Task: estimate the HSE06 result for orthorhombic Al2O3(101) surface in Pbcn (terminated by O over Al, from the bulk band edges).
Answer: electron affinity 0.98 eV
In the lab, Al2O3 (phase not stated) shows an electron affinity of 1.92 eV.

Task: estimate the HSE06 result for monoclinic YSeF(10-1) surface in P21/m (terminated by Se (out of YSe) over F, from the bulk band edges).
Answer: ionization potential 6.25 eV

Q: What does HSE06 give for the (10-10) surface of Ba3Bi2TeO9 in P-3c1 (ending in O over BaBi, from the bulk band edges)?
A: The ionization potential is 4.63 eV.

Task: estimate the r2SCAN with HSE06 band edges result for a germanium self-interstitial (Ge_i) in monoclinic CaGe4O9 in C2 (in the growth limit that most favours this defect).
Answer: formation energy with Fermi level in mid gap -0.11 eV

Task: estimate the HSE06 result for monoclinic BiS2(101) surface in P21 (terminated by S over Bi, from the bulk band edges).
Answer: electron affinity 4.15 eV

Q: What does HSE06 give for nitrogen on the tellurium site (N_Te) in orthorhombic SnTe in Pnma?
A: The transition level above valence band (0/-1) is 0.00 eV and the transition level below conduction band (0/-1) is 0.47 eV.

Q: What does HSE06 give for monoclinic RuSnTe(100) surface in P21/c (terminated by Sn over Ru, from the bulk band edges)?
A: The ionization potential is 4.50 eV.

Q: What does r2SCAN give for the (201) surface of Th2Pd2In in P4/mbm (ending in Pd over Th)?
A: The surface energy is 1.19 J/m².

Q: What does r2SCAN with HSE06 band edges give for molybdenum on the arsenic site (Mo_As) in trigonal SrAs2O6 in P-31m (in the growth limit that most favours this defect)?
A: The formation energy with Fermi level at valence band top (charge +1) is -1.70 eV, the formation energy with Fermi level at valence band top (charge 0) is 1.30 eV and the formation energy with Fermi level at valence band top (charge -1) is 6.45 eV.

Q: What does r2SCAN+rVV10 give for monoclinic AuIrSr6 in C2/m?
A: The energy of formation is -0.28 eV per atom.

Q: What does r2SCAN give for a neutral platinum monovacancy (V_Pt) in monoclinic PtP2O7 in P21/c (under Pt-rich growth conditions, 2a site at x = 0, y = 0, z = 0)?
A: The defect formation energy is 8.46 eV.

Q: What does r2SCAN with HSE06 band edges give for fluorine on the oxygen site (F_O) in rhombohedral LuBiB2O6 in R-3 (in the growth limit that most favours this defect) (remark: further charges may be stable)?
A: The formation energy with Fermi level at valence band top (charge +1) is -1.12 eV.

Task: estimate the r2SCAN result for the (101) surface of TbAg2Si2 in I4/mmm (ending in Tb over Ag).
Answer: work function 2.65 eV

Q: What does r2SCAN give for a random alloy of Cu2Cd0.75Mn0.25SiS4 in Pmn21?
A: The mean sizes of spin moments in atomic spheres (Mn) is 4.20 μB.

Task: estimate the r2SCAN result for a neutral barium monovacancy (V_Ba) in monoclinic In2BaO4 in P21/c (Wyckoff 4e, x = 0.08, y = 0.24, z = 0.44, barium-rich growth conditions).
Answer: unrelaxed formation energy 10.06 eV

Task: estimate the r2SCAN with HSE06 band edges result for antimony on the tin site (Sb_Sn) in orthorhombic SnAg2GeS4 in Pmn21.
Answer: zero phonon line (hole capture at charge 0) 1.33 eV, relaxation energy (hole capture at charge 0) 0.60 eV, mean phonon energy (hole capture at charge 0) 19 meV, lower bound on the Huang Rhys factor (hole capture at charge 0) 32.2, classical barrier to nonradiative capture (hole capture at charge 0) 0.23 eV and emission peak if radiative (hole capture at charge 0) 0.74 eV